1. Na2SnCl6 (P-31m): PBEsol ε(0) 7.1
2. In2Sc3N5 (R3m): PBEsol ε(0) 12.6